Calculated properties

- SiBr2I adsorbed on the Si-terminated (10-11) surface of hexagonal MoSi2: rev-vdW-DF2 (remark: the surface itself rearranges; some starts fell apart, so it may be short-lived) shortest bond from adsorbate Si to surface Si 2.36 Å, shortest bond from adsorbate I to surface Si 2.89 Å, shortest bond from adsorbate I to surface Mo 2.91 Å, Br-Si bond length within the adsorbate 2.25 Å, Si-I bond length within the adsorbate 2.68 Å